Computed values

* SnGeHf2O6, sheet, +1.5% biaxial strain in its plane: r2SCAN mean distance to the nearest neighbour 2.055 Å, height between the outermost atoms 4.156 Å, shortest distance from Ge to its first shell of neighbours 2.002 Å, longest distance from Ge to its first shell of neighbours 2.002 Å
* BaSb$_{2}$Te$_{4}$, freestanding sheet: PBEsol mean in-plane Young's modulus of the sheet 60.46 N/m
* NaLiTe$_{2}$ [#194]: PBEsol volume 27.4 Å³ per atom
* SrCu3AuSb2 [R3m]: PBEsol density 8.662 g/cm³, mean distance to the nearest neighbour 2.717 Å, lattice constant a 4.380 Å, lattice constant c 24.88 Å, mean distance from the Cu site to its first shell of neighbours 2.801 Å
* rhombohedral BaTiO$_{3}$, +2% uniaxial deformation along [0001]: GW (G0W0@PBEsol) calculated smallest direct gap 4.910 eV [expt.: unstrained BaTiO3 (P4mm): smallest direct gap = 3.05 eV (298 K, optical absorption)]
* Pb2SbVO6 [Pmm2]: PBE density of states within about 0.2 eV of the Fermi level 0.231 states/eV per atom, spin polarisation near the Fermi level 64.56 %, largest spin moment on one atom 0.696 μB
* AlGa5Se6, sheet, +0.75% biaxial strain in its plane: r2SCAN (remark: doubtful) electron affinity 3.77 eV
* ScGaN$_{2}$ [#74]: LDA (remark: doubtful: it includes the strain energy of another functional's geometry) energy relative to the R-3m order 28.59 meV/atom